Calculated properties

We ran DFT-HSE06 on monoclinic C$_{21}$H$_{14}$O$_2$S (P2$_1$, monoclinic) and found that its theoretical electronic band gap is 1.76 eV.
We ran r2SCAN+rVV10 on tetragonal IrLa$_4$S$_3$ (I4/mmm, tetragonal) and found that its mean Bader charge on lanthanum atoms is 1.59 e, its mean Bader charge on iridium atoms is -1.96 e and its mean Bader charge on sulfur atoms is -1.47 e.
When tetragonal CuPt$_2$Fe (I4/mmm, tetragonal) is calculated with DFT-r2SCAN, the main component V$_{zz}$ of the EFG tensor at Fe is -1.00 ×10²¹ V/m², the η of the EFG at Fe is 0.00, the main component V$_{zz}$ of the EFG tensor at Cu is -1.55 ×10²¹ V/m², the η of the EFG at Cu is 0.00, the modulus of the copper nuclear quadrupole coupling e²Qq/h is 8.26 MHz and the Cu NQR frequency ν$_{NQR}$ (highest line) is 4.13 MHz.
When TlCuPO4 (C2/c) is calculated with DFT-r2SCAN, the bulk/shear modulus ratio is 1.83, the P-wave velocity V$_P$ is 3.01 km s⁻¹, the S-wave velocity V$_S$ is 1.69 km s⁻¹, the Debye velocity is 1.88 km s⁻¹, the Debye temperature θ$_D$ is 228 K and the minimum lattice contribution to the thermal conductivity is 0.59 W/m·K.
We ran DFT-r2SCAN on forsterite (magnesium orthosilicate) (Pnma, orthorhombic) and found that its hole effective mass along the a axis is 1.7 m_e, its effective mass of holes in the b direction is 2.1 m_e and its hole effective mass along [001] is 6.1 m_e.
We ran DFT-r2SCAN on orthorhombic AlMg$_4$Ba (Pmma, orthorhombic) and found that its atomic volume is 28.0 Å3/atom.
When rhombohedral MoMnBa$_2$O$_6$ (R$\bar{3}$m, rhombohedral) is calculated with DFT-HSE06, the theoretical direct band gap is 1.90 eV.
When Li2MgMnF6 (R3) is calculated with r2SCAN+U, the Mn magnetic moment is 4.23 Bohr magnetons.
We ran r2SCAN+rVV10 on monoclinic GaY$_4$Te$_2$S (P2/m, monoclinic) and found that its per-atom electron population of the occupied Y(4d) states is 2.1, its band center ε_4d − E$_F$ of occupied Y states is -2.96 eV, its per-atom electron population of the occupied Ga(4s) states is 1.2, its band center ε_4s − E$_F$ of occupied Ga states is -6.17 eV, its per-atom electron population of the occupied Ga(4p) states is 2.6 and its band center ε_4p − E$_F$ of occupied Ga states is -1.27 eV.
When monoclinic SnMn$_2$Na$_2$S$_6$ (C2/m, monoclinic) is calculated with DFT-r2SCAN, the ⟨μ$_{spin}$(Mn)⟩ including induced moments is 3.94 Bohr magnetons.
We ran r2SCAN+rVV10 on tetragonal TaCu$_2$Se$_4$ (P$\bar{4}$2m, tetragonal) and found that its closest Cu–Se contact distance is 2.41 Å and its closest Ta–Se contact distance is 2.42 Å.
When WMo8 (I4/mmm) is calculated with DFT-r2SCAN, the W 5d partial density of states at the Fermi level per eV per W atom is 0.40 and the Mo 4d partial density of states at the Fermi level per eV per Mo atom is 0.50.
We ran DFT-r2SCAN on Ca3Mg7Ag2 (R-3m) and found that its closest Mg–Ag contact distance is 2.82 Å, its nearest-neighbour Mg–Mg distance is 3.04 Å, its closest Ca–Ag contact distance is 3.52 Å and its closest Ca–Mg contact distance is 3.58 Å.
We ran r2SCAN+U on monoclinic Ni$_2$Ca$_3$Si$_4$O$_{14}$ (C2/c, monoclinic) and found that its 44 component of the elastic stiffness tensor in Voigt notation is 23.8 GPa, its 55 component of the elastic stiffness tensor in Voigt notation is 65.9 GPa, its 66 component of the elastic stiffness tensor in Voigt notation is 45.6 GPa, its 15 component of the elastic stiffness tensor in Voigt notation is 6.6 GPa, its 25 component of the elastic stiffness tensor in Voigt notation is 15.6 GPa and its 35 component of the elastic stiffness tensor in Voigt notation is 2.7 GPa.
When Ta4Ir5In (Pmmm) is calculated with DFT-r2SCAN, the Ta 5d partial density of states at the Fermi level per eV per Ta atom is 0.97, the Ir 5d partial density of states at the Fermi level per eV per Ir atom is 0.39, the In 5s partial density of states at the Fermi level per eV per In atom is 0.023 and the In 5p partial density of states at the Fermi level per eV per In atom is 0.22.
When YbY2RhPd2Pb3 (Amm2) is calculated with DFT-r2SCAN, the ρλ along the worst axis is 45.4 ×10⁻¹⁶ Ω m².
We ran DFT-r2SCAN on tetragonal AlZn$_4$Cu$_5$ (P4/mmm, tetragonal) and found that its Cu 3d partial density of states at the Fermi level per eV per Cu atom is 0.062, its Zn 3d partial density of states at the Fermi level per eV per Zn atom is 0.006 and its Al 3p partial density of states at the Fermi level per eV per Al atom is 0.23.
We ran DFT-r2SCAN on monoclinic Cr$_2$BiNa$_3$S$_6$ (C2/m, monoclinic) and found that its closest Cr–S contact distance is 2.47 Å, its closest Na–S contact distance is 2.72 Å and its closest Bi–S contact distance is 2.76 Å.
When rhombohedral Sc$_8$Ge$_3$Te$_4$S (R$\bar{3}$m, rhombohedral) is calculated with DFT-r2SCAN, the closest Sc–Ge contact distance is 2.70 Å, the closest Sc–S contact distance is 2.72 Å and the closest Sc–Te contact distance is 2.97 Å.
We ran r2SCAN+rVV10 on rhombohedral InCdPS (R3m, rhombohedral) and found that its main component V$_{zz}$ of the EFG tensor at Cd is -6.59 ×10²¹ V/m², its η of the EFG at Cd is 0.00, its main component V$_{zz}$ of the EFG tensor at In is 9.56 ×10²¹ V/m², its η of the EFG at In is 0.00, its modulus of the indium nuclear quadrupole coupling e²Qq/h is 178 MHz and its In NQR frequency ν$_{NQR}$ (highest line) is 29.7 MHz.
We ran DFT-r2SCAN on hexagonal Ta$_4$AlS$_8$ (P6$_3$/mmc, hexagonal) and found that its mean Bader charge on aluminum atoms is 2.36 e, its mean Bader charge on tantalum atoms is 1.67 e and its mean Bader charge on sulfur atoms is -1.13 e.
We ran DFT-r2SCAN on tetragonal InHf$_2$ScC (P4/mmm, tetragonal) and found that its average atomic basin volume of scandium from Bader analysis is 11.2 Å³, its average atomic basin volume of hafnium from Bader analysis is 16.6 Å³, its average atomic basin volume of indium from Bader analysis is 31.8 Å³ and its average atomic basin volume of carbon from Bader analysis is 15.4 Å³.
We ran r2SCAN+U on cubic VNb$_3$Ra$_4$O$_{12}$ (Im$\bar{3}$m, cubic) and found that its Nb magnetic moment is -0.09 Bohr magnetons and its V magnetic moment is 2.06 Bohr magnetons.
When cubic InTaNi$_2$ (Fm$\bar{3}$m, cubic) is calculated with DFT-r2SCAN, the bulk modulus B$_0$ is 194 GPa.
We ran DFT-r2SCAN on Pd6Ag5Al (Cmmm) and found that its reflectivity for light of wavelength 450 nm is 54 %, its reflectivity for light of wavelength 550 nm is 61 %, its reflectivity for light of wavelength 633 nm is 63 % and its reflectivity for light of wavelength 650 nm is 64 %.
We ran DFT-r2SCAN on hexagonal Sc$_4$P$_3$Te (P6$_3$/mmc, hexagonal) and found that its mean Bader charge on scandium atoms is 1.67 e, its mean Bader charge on phosphorus atoms is -1.81 e and its mean Bader charge on tellurium atoms is -1.26 e.
We ran DFT-r2SCAN on trigonal Sn$_2$VNb$_3$C$_2$ (P3m1, trigonal) and found that its main component V$_{zz}$ of the EFG tensor at V is 0.90 ×10²¹ V/m², its η of the EFG at V is 0.00, its modulus of the vanadium nuclear quadrupole coupling e²Qq/h is 1.13 MHz and its V NQR frequency ν$_{NQR}$ (highest line) is 0.243 MHz.
We ran DFT-r2SCAN on hexagonal ScK$_3$Si$_2$O$_7$ (P6$_3$/mmc, hexagonal) and found that its conduction-band density-of-states effective mass is 0.65 m_e, its effective density of states in the conduction band at 300 K is 1.3e+19 cm^-3, its energy separation to the next conduction band is 0.45 eV, its effective hole mass is 2.0 m_e, its m$_h$* (DOS) is 3.6 m_e and its effective density of states for holes at T = 300 K is 1.7e+20 cm^-3.
We ran r2SCAN+U on CsMnF4·2H2O (C2/c) and found that its mean Bader charge on cesium atoms is 0.94 e, its mean Bader charge on manganese atoms is 2.03 e, its mean Bader charge on oxygen atoms is -1.29 e, its mean Bader charge on hydrogen atoms is 0.65 e and its mean Bader charge on fluorine atoms is -0.74 e.
When monoclinic KHTeOF$_4$ (P2$_1$, monoclinic) is calculated with DFT-r2SCAN, the bulk/shear modulus ratio is 2.31, the P-wave velocity V$_P$ is 3.04 km s⁻¹, the S-wave velocity V$_S$ is 1.59 km s⁻¹, the Debye velocity is 1.78 km s⁻¹, the Debye temperature θ$_D$ is 213 K and the minimum lattice contribution to the thermal conductivity is 0.56 W/m·K.
We ran r2SCAN+rVV10 on tetragonal La$_4$SiAs$_2$ (I$\bar{4}$2d, tetragonal) and found that its magnetization M is 0.00 μ_B/atom.
We ran DFT-r2SCAN on tetragonal Mo$_2$Y$_3$N$_6$ (I4/mmm, tetragonal) and found that its ρλ along the worst axis is 94.9 ×10⁻¹⁶ Ω m².